First-principles data

According to DFT-r2SCAN, the Pd atom at the [11̄00]-axis symmetric tilt grain boundary on the (112̄1) plane of hcp Ru (solute on the Ru site 1.9 Å away from the interface plane, boundary area of 0.84 nm² per solute atom) (remark: this method missed its lab check) has a ΔE_seg (bulk Ru substitutional reference, negative = exothermic segregation) of -0.15 eV.